Computed values

* Cs2SbF5 (space group No. 63): r2SCAN E above hull 0.0 meV atom⁻¹, cohesive energy Ec 3.88 eV atom⁻¹, crystallographic density Dx 4.70 g/cm³, energy of formation including the spin-orbit interaction -2.833 eV atom⁻¹
* La4BiSe2S (space group No. 74): r2SCAN+rVV10 imaginary part of the dielectric constant due to interband transitions at 3 eV 5.9, imaginary part of the dielectric constant due to interband transitions at 5 eV 7.2
* MgRh5In4 (space group No. 123): r2SCAN optical absorption per unit volume of a small spherical particle in water between 400 and 700 nm 19 μm²/μm³, optical absorption per unit volume of a small spherical particle in water between 700 and 1350 nm 6.2 μm²/μm³
* FeIrAs6 (space group No. 12): r2SCAN N(EF) with SOC 0.03 per eV per atom
* Y3Pt2ZnIn3 (space group No. 189): r2SCAN indium 5s occupation number per atom 1.2, centre of gravity of the occupied In 5s states with respect to the Fermi energy -5.93 eV, indium 5p occupation number per atom 2.5, centre of gravity of the occupied In 5p states with respect to the Fermi energy -2.70 eV
* Fe5Ni6Cu (space group No. 65): r2SCAN partial DOS of Fe 3d states at EF per eV and Fe atom 0.59, partial DOS of Ni 3d states at EF per eV and Ni atom 0.39, partial DOS of Cu 3d states at EF per eV and Cu atom 0.20
* TlAgZrCl6 (space group No. 163): r2SCAN+rVV10 chlorine 3p occupation number per atom 5.4, band center ε_3p − E_VBM of occupied Cl states -2.76 eV
* ZrRh6In5 (space group No. 65): r2SCAN worst-axis resistivity scaling figure of merit ρ0 × λ 34.0 ×10⁻¹⁶ Ω m²
* VSbF5 (space group No. 15): r2SCAN+U net spin moment 0.0 μB per atom
* ZnVO3F (space group No. 11): HSE06 calculated Eg (direct) 4.13 eV, calculated band gap with SOC 4.04 eV
* C6H6AgNO3S (space group No. 14): r2SCAN+rVV10 mean Bader basin volume V_Bader of Ag 22.9 Å3, mean Bader basin volume V_Bader of C 10.6 Å3, mean Bader basin volume V_Bader of O 15.8 Å3, mean Bader basin volume V_Bader of N 13.5 Å3, mean Bader basin volume V_Bader of H 5.0 Å3, mean Bader basin volume V_Bader of S 5.2 Å3
* Th4P3N2 (space group No. 12): r2SCAN worst-axis resistivity scaling figure of merit ρ0 × λ 90.4 ×10⁻¹⁶ Ω m²
* TiNi4Pt (space group No. 216): r2SCAN + SOC titanium orbital moment m_orb for S ∥ a -0.006 μB, nickel orbital moment m_orb for S ∥ a 0.014 μB, platinum orbital moment m_orb for S ∥ a 0.056 μB
* Fe7(PO4)6 (space group P-1): r2SCAN+U density of states effective mass for electrons 18 m₀, effective density of states at the conduction band edge at 300 K 1.9e+21 cm^-3, gap to the next-higher conduction band in the same spin channel 0.10 eV, density-of-states mass md* for holes 20 m₀, effective density of states in the valence band at 300 K 2.3e+21 cm^-3, valence-band separation Ev1 − Ev2 within the VBM spin channel 0.06 eV
* Ba2Ca2Sb2O (space group No. 139): r2SCAN+rVV10 energy separation ΔE to the next valence band 0.00 eV
* ordered Ba0.5Sr0.5O (space group No. 123): r2SCAN + SOC valence-band spin-orbit splitting ΔSO 0.31 eV, spin-splitting energy ΔE (VB) 0.00 meV, valence-band spin-splitting coefficient α 0.00 eV Å, conduction-band spin splitting 0.00 meV, conduction-band spin-splitting coefficient α 0.00 eV Å
* Sr2Au3In4Sn (space group No. 115): r2SCAN V/N 26 Å^3/atom
* ZrSe2S (space group No. 11): r2SCAN+rVV10 density-of-states mass md* for holes 3.8 m₀, effective density of states in the valence band at 300 K 1.9e+20 cm^-3, energy separation ΔE to the next valence band 0.01 eV
* Rb3AcPu2Te6 (space group No. 12): r2SCAN+rVV10 density of states effective mass for electrons 9.3 m₀, effective density of states at the conduction band edge at 300 K 7.1e+20 cm^-3, gap to the next-higher conduction band in the same spin channel 0.00 eV, opposite-spin CB edge relative to the overall CB minimum 1.10 eV, hole effective mass 0.52 m₀, density-of-states mass md* for holes 0.45 m₀
* Sc7Pd2Se2 (space group Imm2): r2SCAN reflectance at a wavelength of 450 nm 34 %, reflectance at a wavelength of 550 nm 41 %, reflectance at a wavelength of 633 nm 49 %, reflectance at a wavelength of 650 nm 51 %
* CaInUCl6 (space group P-31c): r2SCAN+U μ_U 2.72 μB
* Li3Mn2Cl7 (space group No. 36): r2SCAN+U shifted to the HSE06 gap index of refraction for a-polarized light (589 nm) 1.78, RI at 589 nm (along b) 1.79, refractive index along the c axis at 589 nm 1.79
* Na2PuS3 (space group C2/m): r2SCAN average QTAIM charge of Na 0.87 e, average QTAIM charge of Pu 1.98 e, average QTAIM charge of S -1.24 e
* Y3CuS (space group No. 62): r2SCAN absolute value of eQV_zz/h at the sulfur nucleus 1.27 MHz, highest pure quadrupole resonance frequency of sulfur 0.649 MHz
* Bi4CdSe7 (space group No. 164): r2SCAN+rVV10 band center ε_4p − E_VBM of occupied Se states -2.46 eV
* ordered Zr0.5Ti0.5Pd2 (space group No. 63): r2SCAN CIE 1976 lightness 76, a* value 1, b* (CIELAB color) -2, CIE 1976 a,b chroma 3
* KZnScS3 (space group No. 63): r2SCAN energy separation ΔE to the next valence band 0.01 eV
* Cs4Rb2Zn2O5 (space group No. 12): r2SCAN absolute value of eQV_zz/h at the zinc nucleus 58.8 MHz, highest pure quadrupole resonance frequency of zinc 17.5 MHz
* Ca3Pt2 (space group R-3): r2SCAN V/N 25 Å^3/atom
* Sr2PdHfO6 (space group P21/c): HSE06 calculated Eg (direct) 3.07 eV, calculated band gap with SOC 3.03 eV, calculated direct band gap with SOC 3.05 eV
* Ba3Ni2Sb4 (space group No. 12): r2SCAN+rVV10 average QTAIM charge of Ba 1.26 e, average QTAIM charge of Ni -0.30 e, average QTAIM charge of Sb -0.79 e
* ordered YSe0.25S0.75 (space group No. 221): r2SCAN bare plasma frequency ωpl 6.50 eV, √⟨v_F²⟩ 8.72 ×10⁵ m/s, ρ·λ 10.6 ×10⁻¹⁶ Ω m²